Calculated properties

When ZnAlPS in R3m is calculated with r2SCAN, static, by perturbation theory, the powder d_eff in the static limit is 9.71 pm/V and the maximum static nonlinear optical coefficient d over all directions for parallel polarisations is 15.97 pm/V.
We ran PBEsol, at 300 K with vibrations on Hf1 N1 W3 in P4/nmm and found that its mean atomic volume at room temperature from the PBEsol functional with lattice vibrations is 14.14 Å³/atom.
We ran DFT-r2SCAN on In5 Ti2 in Cmmm (remark: the magnetic order is undecided) and found that its largest site-resolved magnetic moment is 0.54 μ_B, its saturation magnetisation μ_0M_s is 0.00 T, its Fermi-level spin polarization magnitude is 0.0 % and its FM stabilisation energy against the most favourable competing order is -3 meV per magnetic atom.
When Th3Ru in Cmcm is calculated with DFT-r2SCAN, the net magnetization is 0.00 μB per atom.
We ran the Bethe-Salpeter equation (on r2SCAN's bands) on F7 In2 Tl3 in Amm2 and found that its lowest singlet exciton binding energy from the Bethe–Salpeter equation is 0.478 eV and its energy offset ΔE of the lowest optically bright exciton from the lowest singlet state is 0.000 meV.
We ran r2SCAN with independent particles and HSE06's gap, at long wavelengths on Ca1 K4 Te4 Zn1 in I222 and found that its long-wavelength birefringence in the independent-particle approximation is 0.062 and its independent-particle refractive index in the long-wavelength limit is 2.10.
When Sr3Mn4Hg2P6 in C2/m is calculated with r2SCAN+rVV10, the ρ is 5.44 g/cm^3, the ΔE vs. competing phases is 33 meV atom⁻¹ and the energy of cohesion is 3.64 eV atom⁻¹.
We ran DFT-PBE on Rb2 Sn2 Te3 in I213 and found that its E_form is -0.58 eV atom⁻¹.